Calculated properties

Task: estimate the PBEsol result for diffusion of the pair of substitutional Ta and a vacancy on Si sites along the Σ11 (113)[1-10] symmetric tilt grain boundary in fluorite NiSi2 (remark: not checked against measurements).
Answer: migration barrier along [1-10] 2.29 eV, migration barrier along [33-2] 3.35 eV, minimum migration barrier over directions, relative to the bulk value 0.85 eV and migration barrier in the easiest direction minus the bulk's, plus the segregation energy -0.83 eV